compound  symmetry  method  cell volume per atom [A^3/atom]
NiAlCo₂  Pmmm  PET-OMat-S (machine-learned potential)  11.4